Calculated properties

According to r2SCAN meta-GGA, a C_{B} center in boron nitride (F-43m) (overall spin moment 1 μB when the defect charge is 0, 0 μB when it is -1) (remark: one charge is never the lowest (negative U); such energies were too low in their lab check) has an E_abs for electron photoemission to the conduction band from q = -1 (vertical) of 3.53 eV and a vertical emission energy for radiative hole capture at charge state -1 of 1.46 eV. According to HSE06 hybrid DFT, the Nb_{Hf}–H_{i} complex in monoclinic hafnium dioxide (N↑ − N↓ equivalent to 1 μB at q = -1 and 2 μB at q = -2, higher-lying local minimum at q = -1) (remark: the pair isn't bound at some charges; such energies were too low in their lab check) has an E_abs for electron photoemission to the conduction band from q = -2 (vertical) of 1.95 eV. According to DD-r2SCAN, a F_{i} center in bixbyite indium sesquioxide (overall spin moment 2 μB when the defect charge is +1, 1 μB when it is 0) (remark: the same atoms are lower as another defect; the host also self-traps holes; such values missed their lab check) has a vertical hole photoionization energy of the defect in charge state +1 of 1.87 eV. According to HISS, As on O's site in monoclinic ZrO2 (P21/c) (on the O site with 4 Zr neighbours at a mean 2.21 Å, net spin 0 μB at charge +3 and 1 μB at charge +2, in a metastable form at charge +2) (remark: it has rearranged away from the named sites; one charge is never the lowest (negative U); such values missed their lab check) has an E_abs for electron photoemission to the conduction band from q = +2 (vertical) of 2.04 eV.